Calculated properties

1. Na5P3O10 (C2/c): r²SCAN electron effective mass me* at 12° from the (001) normal 0.52 m_e, electron effective mass me* at 12° from a 0.54 m_e, electron effective mass along [010] 0.55 m_e
2. CaPdNpO₆ (P3̄1c): r²SCAN effective mass of conduction electrons within the a–b plane 4.2 m_e, electron effective mass along c 13 m_e
3. LiCrW₂O₈ (C2/c): r2SCAN+U conduction-band effective mass at 15° from the c axis 2.4 m_e, electron effective mass along [010] 4.3 m_e, conduction-band effective mass 15° off the bc-plane normal 5.3 m_e
4. MgScGaS4 (Imma): r²SCAN electron mass parallel to the a-axis 0.23 m_e, electron effective mass along c 0.28 m_e, electron effective mass along [010] 0.35 m_e